Formula, Symmetry, System, Method, Remark, Result
rhombohedral ordered In0.5GaAl0.5O3, R3, "neutral In vacancy defect, 40-atom cell", r2SCAN, -, net magnetic moment of the simulation cell (spin only) 3 μ_B; largest on-site spin moment 0.580 μ_B
AlGa5As6, Cm, "(010) surface, 12.2 Å film", PBE, -, ⟨d_NN⟩ 2.480 angstrom; height difference between the highest and lowest nuclei in the film 10.68 angstrom; shortest interatomic contact 2.464 angstrom
orthorhombic ordered Zr0.5Ti0.5Si(100) surface, Pmn2_1, 5.6 Å film, PBE, doubtful: it includes the strain energy of another functional's geometry, surface energy γ 1.82 J m⁻²
211 MAX phase vanadium aluminum carbide, -, "C-site N, 1 in 8", r²SCAN+D3(BJ)-ATM, -, ΔE_sub -1.29 eV